First-principles data

Formula  Space group  System  Method  Result
monoclinic Ti2Lu2O7  C2/m  neutral Va_O center (3-fold site), 33-site supercell, all Δμ = 0 relative to the elemental phases  r2SCAN meta-GGA  formation energy 6.54 eV
monoclinic Bi2Ca2Te3SeBr2  Cm  -  r2SCAN meta-GGA  formation energy -1.22 eV/atom